Calculated properties

| Formula | Space group | System | Theory | Result |
|---|---|---|---|---|
| MgBe₂Si₂ | No. 164 | - | r²SCAN+rVV10 | formation energy 0.22 eV atom⁻¹ |
| vanadium dioxide chloride (VO₂Cl) | No. 62 | - | r²SCAN+rVV10 | compression modulus 24 GPa |
| CuAgP₄ | No. 4 | temperature: 600, bands: hse06, carriers: holes, doping: 19 | AMSET without the carriers' screening of phonons (r²SCAN's bands fitted to HSE06's, with spin-orbit coupling) | AMSET-predicted Seebeck coefficient α at nh = 10¹⁹ cm⁻³ and T = 600 K 467 uV/K; maximum p-type power factor at 600 K from AMSET 89.4 μW/(cm K²); doping-optimised p-type AMSET power factor along the most favourable axis at 600 K 109.1 μW/(cm K²); thermoelectric power factor (PF) anisotropy ratio, best/worst axis, with hole doping optimized for the best axis (AMSET, T = 600 K) 1.6; peak p-type ZT at 600 K with an assumed lattice thermal conductivity 2.44 |
| CuTeBr | No. 91 | - | HSE06 with spin-orbit coupling | Eg,dir − Eg (HSE06+SOC) 0.05 eV; Eg(HSE06) − Eg(HSE06+SOC) 0.20 eV |